Simulation summary

[PBEsol+D3] 2H-SnS2: average volume per atom = 21.7 A^3/atom